Computed values

GaSb(100) [Pbam, No. 55] by r2SCAN+rVV10 -> E_surf 0.51 J m⁻²
orthorhombic GeS [Pnma], (103) surface by r2SCAN+D4 -> E_surf 0.28 J m⁻²
Cd2In6Sn2AsP9(102) [P2, No. 3] by r2SCAN+rVV10 -> E_surf 0.85 J m⁻²
Zn5(NH3)2(NO3)2(OH)8(111) [C2/m, No. 12] by r2SCAN+rVV10 -> E_surf 0.45 J m⁻²